r2SCAN run on V2ReOs (space group Fm-3m) finished: bulk modulus B0 = 301 GPa
r2SCAN+rVV10 run on Hf4Cd2N (space group Fd-3m), (110) surface finished: γ_surf = 1.95 J/m^2
r2SCAN+rVV10 run on Sr2Bi2S5 (space group P-3m1) finished: V/N = 26.6 Å^3/atom
r2SCAN run on ordered Rb0.5Li0.5Cl (space group Cmcm) finished: formation energy from the elements = -2.16 eV atom⁻¹
HSE06 run on Pb8Zr5Ti3O24 (space group Pm) finished: calculated band gap = 3.62 eV
r2SCAN run on A15 Zr3Sn finished: bulk modulus B0 = 106 GPa
r2SCAN run on calcite-type ScBO3 (10-17) surface (space group R-3c) finished: γ_surf = 1.21 J/m^2
r2SCAN run on ScZr4N4 (space group C2/m) finished: net magnetization = 0.00 μB/atom
r2SCAN run on Hf2ON2 (space group P1) finished: net magnetization = 0.00 μB/atom
r2SCAN, against HSE06's band edges run on AgZn3GaS5 (space group P1), Ge_Ga finished: donor transition level below the conduction band minimum = 1.01 eV, ionization energy of the deepest defect level, measured from the nearer band edge = 1.01 eV
r2SCAN run on Pd15PtBi4 (space group P4/mmm) finished: V/N = 16.8 Å^3/atom
DD-r2SCANH with spin-orbit coupling run on scheelite-type BaMoO4 (space group I41/a) finished: offset of the lowest direct gap above the band gap computed with DD-r²SCANH = 0.00 eV